First-principles data

formula & symmetry & case & method & remark & result & measured \\
\hline
C14 Laves phase Ru$_2$Zr & - & (21$\bar{3}$0) facet & r²SCAN & - & surface energy 2.53 J/m2 & - \\
MgPd2 & Pnma & (010) surface & r²SCAN & - & E$_{vac}$ − E$_F$ 4.25 eV & - \\
Fe$_2$Mo$_3$O$_{12}$ & Pbcn & - & r²SCAN & - & highest magnetic moment on any atom 3.91 μ_B; saturation magnetic polarisation J$_s$ 0.00 T; energetic preference for ferromagnetism over the lowest-lying alternative ordering -14 meV per magnetic atom & Fe2Mo3O12 (monoclinic, P21/c): ordered moment = 4.34 μB (for Fe, 2 K, average over the Fe sites, powder neutron diffraction) \\
HgSb$_2$ & P$\bar{3}$m1 & - & r²SCAN & on (0001) & PZC (r2SCAN) -0.45 V; r²SCAN electrical double-layer capacitance 13.0 μF/cm² & - \\
O$_{24}$Pb$_8$ReTi$_7$ & Pm$\bar{3}$m & - & HSE06 & - & computed energy gap 1.58 eV & - \\
HgOSr$_3$ & Pm$\bar{3}$m & - & r²SCAN+rVV10 & - & highest magnetic moment on any atom 0.22 μ_B; saturation magnetic polarisation J$_s$ 0.00 T; Fermi-level spin polarization magnitude 0.00 %; energetic preference for ferromagnetism over the lowest-lying alternative ordering -9 meV per magnetic atom & - \\
DyAl3 & Pm-3m & temperature: 300 & r²SCAN & - & proportion of heat-carrying phonon scattering due to four-phonon interactions in an r2SCAN BTE calculation at 300 K 5.8 %; κ-weighted median phonon MFP (r2SCAN, BTE, 300 K) 62.0 nm & - \\
Ca$_6$GeO$_8$ & Fm$\bar{3}$m & - & r²SCAN & - & volumetric mass density 3.53 g/cm^3; formation energy with respect to competing phases 71 meV per atom; energy of cohesion 5.56 eV atom⁻¹ & - \\
InN$_2$Sc$_3$ & P6$_3$/mmc & - & r²SCAN+rVV10 & - & modulus of elasticity in shear 95 GPa; tensile modulus 230 GPa & - \\
Ge$_2$Ni$_3$Pr & P6/mmm & - & r²SCAN & - & mean atomic volume 15.5 Å3/atom & - \\
Cu2ZnSiTe2Se2 & C2 & - & r²SCAN+rVV10 & - & mean atomic volume 23.5 Å3/atom & - \\
Co$_6$GeMn$_5$ & P$\bar{3}$m1 & - & r²SCAN & - & volumetric mass density 8.45 g/cm^3; formation energy with respect to competing phases 46 meV per atom; energy of cohesion 4.20 eV atom⁻¹; electronic density of states at the Fermi level N(E$_F$) 0.56 per eV per atom & - \\